Simulation summary

formula  system  method  remark  result
amorphous La2O3  Mn on La's site  DFT-HSE06  this method missed its lab check; a learned potential made the glass; only 3 of 6 sites gave a value  trap level σ over sites (vertical transition +1 → +2, energies from Ev) 0.20 eV; trap level σ over sites (vertical transition 0 → +1, energies from Ev) 0.06 eV
amorphous InGaZnO4  Li on Zn's site  DFT-HSE06  this method missed its lab check; a learned potential made the glass  trap level σ over sites (vertical transition 0 → -1, energies from Ev) 0.26 eV